Calculated properties

InAl3As2Sb2 (R3m, no. 160), +3% biaxial strain in the (0001) plane, other dimensions held
functional: HSE
mean distance to the nearest neighbour: 2.623 Å
shortest distance from As to its first shell of neighbours: 2.477 Å
longest distance from As to its first shell of neighbours: 2.686 Å

NbW3Al4 (Pm, no. 6), on the lattice of Ti3NbAl4
functional: r²SCAN
mean distance to the nearest neighbour: 2.722 Å
mean distance from the W site to its 12 nearest neighbours: 2.842 Å

RbKO2 (C2/c, no. 15), +2.25% uniaxial strain along [001], other dimensions held
functional: HSE
mean distance to the nearest neighbour: 2.115 Å
shortest distance from K to its first shell of neighbours: 2.701 Å
longest distance from K to its first shell of neighbours: 2.911 Å

Ge2ZnS2Te (P3m1, no. 156), on the lattice of Ge2SnS2Te
functional: GGA-PBEsol
mean distance to the nearest neighbour: 2.572 Å
mean distance from the Zn site to its 3 nearest neighbours: 2.365 Å

CdAu2Sn (Pm, no. 6), on the lattice of MgAu2Sn
functional: r²SCAN
mean distance to the nearest neighbour: 2.794 Å
mean distance from the Cd site to its 7 nearest neighbours: 2.902 Å

2H-WTe2 (P63/mmc, no. 194), +1.6% uniaxial strain along [0001], other dimensions held
functional: r²SCAN+rVV10
mean distance to the nearest neighbour: 2.724 Å
shortest distance from Te to its first shell of neighbours: 2.724 Å
longest distance from Te to its first shell of neighbours: 2.724 Å

Mg2CaBN3 (P63/mmc, no. 194), -1.5% biaxial strain in the (0001) plane, other dimensions held
functional: r²SCAN
mean distance to the nearest neighbour: 1.754 Å
shortest distance from Mg to its first shell of neighbours: 2.023 Å
longest distance from Mg to its first shell of neighbours: 2.255 Å

MoPt2-type VPt2, -2.25% biaxial strain in the (010) plane, other dimensions held
functional: r²SCAN
mean distance to the nearest neighbour: 2.650 Å
shortest distance from V to its first shell of neighbours: 2.659 Å
longest distance from V to its first shell of neighbours: 2.768 Å